{"compound": "NdPS", "space_group": "Pnma, #62", "system": "sulfur-site fluorine, 4c position, (x, y, z) = (0.01, 0.25, 0.32)", "method": "HSE06 hybrid DFT", "remark": "4f levels left out", "ε(+/0) − E_v [eV]": 0.75, "E_c − ε(+/0) [eV]": 0.02}
{"compound": "Sr2SmSbO6", "space_group": "P2_1/c, #14", "system": "oxygen-site nitrogen, 4e (0.27, 0.69, 0.04), under optimal growth conditions for forming this defect", "method": "r2SCAN with HSE06 band edges", "defect formation energy of the +3 charge state for E_F at the valence band edge [eV]": -0.17, "defect formation energy of the +2 charge state for E_F at the valence band edge [eV]": 0.29, "defect formation energy of the +1 charge state for E_F at the valence band edge [eV]": 1.68, "defect formation energy of the 0 charge state for E_F at the valence band edge [eV]": 3.17, "defect formation energy of the -1 charge state for E_F at the valence band edge [eV]": 5.64}
{"compound": "Zr2NiAs2", "space_group": "P6_3/mmc, #194", "system": "(0001) slab, half a plane of As termination above Zr", "method": "r2SCAN meta-GGA", "outward relaxation of surface As atoms relative to the slab center [Å]": -0.01}
{"compound": "stannic iodate", "space_group": "P-1, #2", "system": "tin-site gallium", "method": "r2SCAN+rVV10 with HSE06 band edges", "spectral width of the emission at T = 300 K (e⁻ capture, initial q = 0) [eV]": 0.69}